formula, symmetry, case, method, remark, result
rhombohedral Ga3 O7 P1, "R3m, no. 160", "Zn replacing Ga (ZnGa), under the most favorable growth conditions for the defect", r²SCAN with HSE06 band edges, further charges may be stable, E_form at the VBM (q = 0) 1.96 eV; E_form at the VBM (q = -1) 3.83 eV
orthorhombic Pd1 Y1 Zn1, "Pnma, no. 62", "(0 0 1) surface plane, outermost layer Zn, subsurface Pd", r2SCAN meta-GGA, -, surface energy per unit area 1.43 J m⁻²
tetragonal Co1 Si1 Sr1, "P4/nmm, no. 129", -, r²SCAN+rVV10, -, V/N 22.5 Å³/atom
orthorhombic Cd2 Se1 Te2 Zn1, "Cmc21, no. 36", "(1 0 0) surface plane, outermost layer CdTe, subsurface ZnSe", r²SCAN+rVV10, -, calculated E_gap at the surface 1.32 eV
orthorhombic Li14 O14 Pb3 Rb2, "Immm, no. 71", "Pb-on-Li antisite (PbLi), crystallographic site 16o, (x, y, z) = (0.23, 0.34, 0.13)", r²SCAN with HSE06 band edges, further charges may be stable, ε(+3/+1) − E_v 1.33 eV; E_c − ε(+3/+1) 2.09 eV
monoclinic Ga2O3, -, O–Ge defect pair (O_i–Ge_Ga), r2SCAN meta-GGA, -, ε(+2/+1) − E_v 0.12 eV; ε(+1/−1) − E_v 1.75 eV
tetragonal Ba2 Bi2 O1 Sr2, "I4/mmm, no. 139", "(1 0 0) surface plane, outermost layer Ba2 Bi2 O1 Sr2, subsurface Ba2 Bi2 O1 Sr2", r²SCAN+rVV10, -, workfunction 2.86 eV
tetragonal In5 Ir1 Sr1, "P4/mmm, no. 123", "(1 0 1) surface plane, outermost layer half a plane of Sr, subsurface In", r2SCAN meta-GGA, -, surface energy per unit area 0.82 J m⁻²
orthorhombic Ge3 Si1 Ti2, "Pmma, no. 51", "(0 1 0) surface plane, outermost layer half a plane of TiGeSi, subsurface TiGe2", r2SCAN meta-GGA, -, out-of-plane displacement of outer titanium atoms (positive away from the slab centre) -0.32 Å; out-of-plane displacement of outer germanium atoms (positive away from the slab centre) -0.05 Å; out-of-plane displacement of outer silicon atoms (positive away from the slab centre) -0.11 Å
rhombohedral Al6 Ge5, "R-3c, no. 167", "Ga replacing Ge (GaGe), Wyckoff position 18e at (0.35, 0, 0.25)", HSE06 hybrid DFT, -, ε(0/−1) − E_v 0.00 eV; E_c − ε(0/−1) 0.83 eV
MnCoAl12, Amm2, "(011) surface, ending in Al over 2 Al, 2 Al, Al and Mn and, on the other side, ending in Al over 2 Al, 2 Al, Al and Co", r2SCAN meta-GGA, -, mean surface excess energy per unit area 1.27 J m⁻²; tensile surface stress averaged over both faces and all in-plane directions 1.9 N/m
tetragonal Cu3 P1 Se4, "I-42m, no. 121", "(1 1 0) surface plane, outermost layer CuPSe2, subsurface Se, from the bulk band edges", r2SCAN meta-GGA, -, electron affinity (EA) 5.33 eV
3C-SiC, "F-43m, no. 216", H–vacancy defect pair (H_i–V_Si), HSE06 hybrid DFT, v_Si–H_i can rearrange into a lower defect, ε(0/−1) − E_v 1.54 eV; E_c − ε(0/−1) 0.69 eV
Te0.933S0.067, "P3121, no. 152", random solid solution, r²SCAN+rVV10, -, V/N 33.5 Å³/atom
orthorhombic Pt1 Si1 Ti1, "Pnma, no. 62", "(0 0 1) surface plane, outermost layer Ti, subsurface Si", r2SCAN meta-GGA, -, out-of-plane displacement of outer titanium atoms (positive away from the slab centre) -0.16 Å
aragonite CaCO3, Pnma, "O vacancy, site 8d at 0.09 0.03 0.82", HSE06 hybrid DFT, -, ε(+2/+1) − E_v 1.95 eV; E_c − ε(+2/+1) 4.26 eV; ε(+1/0) − E_v 2.52 eV; E_c − ε(+1/0) 3.69 eV; ε(0/−1) − E_v 4.94 eV; E_c − ε(0/−1) 1.28 eV